First-principles data

Q: What does MACE-MPA-0 (machine-learned potential) give for LiLaIn₆ (P4/mmm, No. 123) (+1% uniaxial strain parallel to [110])?
A: The energy difference ΔE with respect to the unstrained lattice is 0.362 meV atom⁻¹ and the uniaxial stress (+ tensile, − compressive) is 0.450 GPa.

Task: estimate the DFT (PBEsol) result for Mg₂CdO₃ (C2/m, No. 12) (ε_biax = -0.75% in the (100) plane).
Answer: energy difference ΔE with respect to the unstrained lattice 1.136 meV atom⁻¹ and ⟨σ_∥⟩ (tension positive) -2.106 GPa

Task: estimate the PET-OMAD-S (machine-learned potential) result for K2AgBi (Cmcm) (-0.75% uniaxial strain along [100]).
Answer: energy difference ΔE with respect to the unstrained lattice 0.195 meV atom⁻¹ and uniaxial stress (+ tensile, − compressive) -0.247 GPa

Q: What does DFT (PBEsol) give for Ca2AgSn (Amm2) (+2.4% biaxial strain in the (100) plane, other dimensions held)?
A: The energy difference ΔE with respect to the unstrained lattice is 7.230 meV atom⁻¹ and the ⟨σ_∥⟩ (tension positive) is 1.875 GPa.

Task: estimate the PET-MAD-S 1.6 (machine-learned potential) result for titanium aluminide (P4/nmm, No. 129) (+3% uniaxial strain parallel to [110]) (remark: doubtful: it relaxed to a cell whose proportions differ from the given one's by over 8%).
Answer: energy difference ΔE with respect to the unstrained lattice 3.574 meV atom⁻¹ and uniaxial stress (+ tensile, − compressive) 2.059 GPa

Q: What does PET-MAD-S 1.6 (machine-learned potential) give for HZO (Pmmn, No. 59) (ε_biax = -3% in the (001) plane)?
A: The energy difference ΔE with respect to the unstrained lattice is 38.64 meV atom⁻¹ and the ⟨σ_∥⟩ (tension positive) is -19.16 GPa.

Task: estimate the PET-OMAD-S (machine-learned potential) result for double perovskite MgPb₂TeO₆ (Fm3̄m, No. 225) (ε_biax = +1.5% in the (001) plane).
Answer: energy difference ΔE with respect to the unstrained lattice 4.089 meV atom⁻¹ and ⟨σ_∥⟩ (tension positive) 3.237 GPa

Task: estimate the PET-OMat-S (machine-learned potential) result for CeLaCo₂Si₂ (P4mm, No. 99) ((001) biaxial strain, ε_∥ = +1%, ε_⊥ = 0).
Answer: energy difference ΔE with respect to the unstrained lattice 2.595 meV atom⁻¹ and ⟨σ_∥⟩ (tension positive) 2.032 GPa

Task: estimate the optB88-vdW result for WMoS₄ (P6̄m2, No. 187) ((0001) biaxial strain, ε_∥ = +2.25%, ε_⊥ = 0).
Answer: energy difference ΔE with respect to the unstrained lattice 15.35 meV atom⁻¹ and ⟨σ_∥⟩ (tension positive) 5.677 GPa

Task: estimate the Stillinger-Weber (force field) result for CdZn2SSe2 (Cm) (+1% uniaxial strain along [100], other dimensions held).
Answer: energy difference ΔE with respect to the unstrained lattice 0.893 meV atom⁻¹ and uniaxial stress (+ tensile, − compressive) 1.224 GPa

Q: What does non-SCC DFTB+LJ (tight binding) give for a sheet of BN (+0.75% biaxial strain in its plane)?
A: The energy difference ΔE with respect to the unstrained lattice is 3.549 meV atom⁻¹ and the average in-plane stress (tensile positive) is 2.691 N/m.

Task: estimate the DFT (PBEsol) result for Ge₅SiN₈ (R3̄m, No. 166) (ε_biax = +3% in the (0001) plane).
Answer: energy difference ΔE with respect to the unstrained lattice 30.82 meV atom⁻¹ and ⟨σ_∥⟩ (tension positive) 16.26 GPa

Task: estimate the DFT (PBEsol) result for Hf₃Nb₅N₈ (Fmm2, No. 42) (ε_biax = -3% in the (001) plane).
Answer: energy difference ΔE with respect to the unstrained lattice 42.15 meV atom⁻¹ and ⟨σ_∥⟩ (tension positive) -21.72 GPa

Task: estimate the DFT-LDA result for hexagonal Ge₂Bi₂Te₅ (P3̄m1, No. 164) (ε_biax = -1.5% in the (0001) plane).
Answer: energy difference ΔE with respect to the unstrained lattice 3.592 meV atom⁻¹ and ⟨σ_∥⟩ (tension positive) -1.314 GPa

Task: estimate the PET-OMAD-S (machine-learned potential) result for InGaPAs (P3m1, No. 156) (+2.25% uniaxial strain parallel to [0001]).
Answer: energy difference ΔE with respect to the unstrained lattice 4.810 meV atom⁻¹ and uniaxial stress (+ tensile, − compressive) 2.785 GPa

Q: What does BLYP give for SiGe (P3̄m1, No. 164) (ε_biax = +2.4% in the (112̄0) plane)?
A: The energy difference ΔE with respect to the unstrained lattice is 11.45 meV atom⁻¹ and the ⟨σ_∥⟩ (tension positive) is 3.200 GPa.

Task: estimate the MACE-MPA-0 (machine-learned potential) result for NbCrSe₂ (P6̄m2, No. 187) (ε_biax = +2% in the (101̄0) plane) (remark: not the ground state).
Answer: energy difference ΔE with respect to the unstrained lattice 10.70 meV atom⁻¹ and ⟨σ_∥⟩ (tension positive) 3.696 GPa

Task: estimate the DFT (PBEsol) result for FeCo₃Ni (Cm, No. 8) ((001) biaxial strain, ε_∥ = -2.25%, ε_⊥ = 0) (remark: doubtful).
Answer: energy difference ΔE with respect to the unstrained lattice 19.61 meV atom⁻¹

Task: estimate the MEAM (force field) result for α-titanium (ε_biax = -0.5% in the (0001) plane).
Answer: energy difference ΔE with respect to the unstrained lattice 0.580 meV atom⁻¹ and ⟨σ_∥⟩ (tension positive) -1.081 GPa

Q: What does PET-MAD-S 1.6 (machine-learned potential) give for Tl₂ZnZrS₄ (C2/m, No. 12) (ε_biax = +2% in the (001) plane)?
A: The energy difference ΔE with respect to the unstrained lattice is 2.808 meV atom⁻¹ and the ⟨σ_∥⟩ (tension positive) is 0.938 GPa.

Q: What does DFT (PBE) give for Ga₅AlP₆ (P3m1, No. 156) (ε_biax = -0.5% in the (0001) plane)?
A: The energy difference ΔE with respect to the unstrained lattice is 0.615 meV atom⁻¹ and the ⟨σ_∥⟩ (tension positive) is -0.952 GPa.

Q: What does DFT (PBEsol) give for ZrCo₆Ge₃Si₃ (P6̄m2, No. 187) (ε_biax = +2.4% in the (0001) plane)?
A: The energy difference ΔE with respect to the unstrained lattice is 15.36 meV atom⁻¹ and the ⟨σ_∥⟩ (tension positive) is 8.061 GPa.

Q: What does RPBE give for tantalum pentoxide (Cmmm, No. 65) (ε_biax = -1% in the (100) plane)?
A: The energy difference ΔE with respect to the unstrained lattice is 4.411 meV atom⁻¹ and the ⟨σ_∥⟩ (tension positive) is -4.934 GPa.

Q: What does DFT-LDA give for calcium nitride bromide (R3̄m, No. 166) (ε_biax = +2.25% in the (0001) plane)?
A: The energy difference ΔE with respect to the unstrained lattice is 9.286 meV atom⁻¹ and the ⟨σ_∥⟩ (tension positive) is 3.319 GPa.